Simulation summary

Co4PtNi3 (R3m) by PBEsol → mean density of states in a window of roughly ±0.4 eV centred on E_F 1.185 states/eV per atom, spin polarization around the Fermi energy -65.24 %, largest atomic spin magnetic moment 1.769 μ_B